Computed values

We ran HSE06-D3(BJ)//r2SCAN+rVV10 with a ωB97M-V cluster correction on the etch step (*O)3SiF + CF2(g) → (*O)2SiF-CF2-*O (CF2 inserting into the Si-O back bond) on amorphous SiO2 surface with 4.1 fluorine atoms per square nanometer (at a site with one Si that starts bonded to F at 1.56, O at 1.61, O at 1.62 and O at 1.64 Å, whose 1.62 Å bond breaks, 1.45 nm² cell) (remark: r2SCAN+rVV10 missed its lab check on barriers; one patch of a glass that a learned potential made; one site of one small amorphous model; the surface is metastable, as it has a lower form) and found that its activation energy E_a with respect to the adsorbed reactant state is 0.88 eV, its transition state energy E_TS referenced to the free reactants is 0.61 eV, its backward activation energy E_a,b is 1.78 eV and its overall activation barrier ΔE‡ (largest uphill difference between any state and a subsequent one) is 0.88 eV.

We ran r2SCAN+rVV10 on the reaction GeCl3* → GeCl2* + Cl* (decomposition of an adsorbed fragment; the group's Cl moves to a surface Ge atom that is two bonds from its site, and its Ge atom bonds to a surface Ge atom that is two bonds from its site) at the two atoms of one dimer (Ge-GeCl3 and Ge-Cl) on (001)-(2×1) surface of Ge, clean away from the reaction site (2.56 nm² cell) (remark: this method missed its lab check on barriers; a higher saddle may lie on the way; a state with two lone dangling bonds may have a lower, spin-polarized form; other bonds change too) and found that its reaction barrier is 0.89 eV and its ΔE‡_rev is 1.02 eV.